Simulation summary

AlNiPtTi (F4̄3m, cubic) by r²SCAN -> first-neighbor distance r(Ni–Al) 2.62 Å, first-neighbor distance r(Ti–Ni) 2.62 Å, first-neighbor distance r(Ti–Pt) 2.62 Å
NiO₃Yb perovskite (P2₁/c, monoclinic) by r2SCAN+U -> first-neighbor distance r(Ni–O) 1.89 Å, first-neighbor distance r(Yb–O) 2.20 Å
ZrTi6Ge4 (R-3m) by r²SCAN -> first-neighbor distance r(Zr–Ge) 2.69 Å, first-neighbor distance r(Ti–Ge) 2.70 Å
Pd₃Pt₃Rh (R3̄, rhombohedral) by r²SCAN -> Pt–Pt nearest-neighbor distance 2.73 Å, first-neighbor distance r(Rh–Pt) 2.74 Å, Pd–Pd nearest-neighbor distance 2.75 Å
Fe₂O₇Ta₂ (C2/m, monoclinic) by r2SCAN+U -> first-neighbor distance r(Ta–O) 1.85 Å, first-neighbor distance r(Fe–O) 2.08 Å
Fe3Co (Immm) by r²SCAN -> first-neighbor distance r(Fe–Co) 2.44 Å
AlOsRuTa (F4̄3m, cubic) by r²SCAN -> first-neighbor distance r(Ru–Al) 2.67 Å, first-neighbor distance r(Ta–Os) 2.67 Å, first-neighbor distance r(Ta–Ru) 2.67 Å
AgRu₂Zn₉ (P4/mmm, tetragonal) by r²SCAN -> first-neighbor distance r(Ru–Zn) 2.61 Å, Zn–Zn nearest-neighbor distance 2.62 Å, first-neighbor distance r(Ag–Zn) 2.68 Å
Ba₂S₆ScTa (P2₁/c, monoclinic) by r²SCAN -> first-neighbor distance r(Ta–S) 2.44 Å, first-neighbor distance r(Sc–S) 2.55 Å, first-neighbor distance r(Ba–S) 3.16 Å
GaIMnO₆ (P3̄1c, trigonal) by r²SCAN -> first-neighbor distance r(I–O) 1.89 Å, first-neighbor distance r(Ga–O) 1.98 Å, first-neighbor distance r(Mn–O) 2.21 Å
Sc2MnIn (P4/mmm) by r²SCAN -> first-neighbor distance r(Sc–Mn) 2.93 Å, first-neighbor distance r(Sc–In) 3.09 Å
Cr₂PtRh₆ (C2/m, monoclinic) by r²SCAN -> first-neighbor distance r(Cr–Rh) 2.66 Å, Rh–Rh nearest-neighbor distance 2.66 Å, first-neighbor distance r(Rh–Pt) 2.69 Å
AgI₂In (C2/m, monoclinic) by r2SCAN+rVV10 -> first-neighbor distance r(Ag–I) 2.84 Å, first-neighbor distance r(In–I) 3.32 Å
Cs₂O₁₂OsU₃ (R3̄m, rhombohedral) by r²SCAN -> first-neighbor distance r(Os–O) 1.94 Å, first-neighbor distance r(U–O) 2.07 Å, first-neighbor distance r(Cs–O) 3.36 Å
AgGaIrLa₂ (P2₁/m, monoclinic) by r²SCAN -> first-neighbor distance r(Ir–Ga) 2.48 Å, first-neighbor distance r(Ag–Ga) 2.69 Å, first-neighbor distance r(La–Ir) 2.94 Å
Br₃ClNa₄ (Pm3̄m, cubic) by r2SCAN+rVV10 -> first-neighbor distance r(Na–Br) 2.91 Å, first-neighbor distance r(Na–Cl) 2.91 Å